Calculated properties

## GeH<sub>4</sub> on the bare copper (111) surface, molecular adsorbate, areal density 1.14 nm⁻²
r2SCAN+rVV10 results
remark: at best metastable, as a reacted form is lower in r2SCAN+rVV10
shortest bond from adsorbate H to surface Cu: 1.78 Å
largest Δr(Ge–H) upon adsorption: 0.064 Å